First-principles data

Hf4Cu4Ge2Si2Bi3Sb (space group Fmm2) was studied in DFT-HSE06 (remark: doubtful: it includes the strain energy of another functional's geometry), where its energy of mixing from Hf2Cu2GeSiSb2 and Hf2Cu2GeSiBi2 in the P-4m2 structure equals 2.030 meV/atom.